Computed values

LDA run on hexagonal ordered Mg₀.₅Zn₀.₅O (No. 187) finished: mean atomic volume = 11 Å3/atom
PBE run on tetragonal IrRhAl₂ (No. 123) finished: cell parameter a = 3.009 Å, c lattice constant = 6.020 Å, crystal density = 10.64 g/cc, average distance from each atom to its closest neighbor = 2.601 Å